Computed values

When MoWCo6 (Cmmm, No. 65) is calculated with DFT (PBEsol), the mean bond length at the W site for 12-fold coordination is 2.517 angstrom.